Calculated properties

compound  case  functional  remark  result
trimethyl(pyrrolidino)silane adsorbed on amorphous SiO2 with 2.1 OSiMe3 and 2.1 OH per nm²  coverage 0.69 per nm², intact  r2SCAN+rVV10  one small patch, and a learned potential made the glass; the surface is metastable, as it has a lower form  shortest adsorbate-surface H(ads)···O(surf) contact (non-bonded) 2.44 Å
C2H6 adsorbed on TiN(111), with a full layer of O in the places of the next N, and H on one O in three  coverage 1.08 per nm², intact  r2SCAN+rVV10  an idealized termination  shortest adsorbate-surface H(ads)···O(surf) contact (non-bonded) 2.46 Å; largest change in C-H bond length on adsorption 0.004 Å; maximum adsorption-induced C–C bond length change 0.002 Å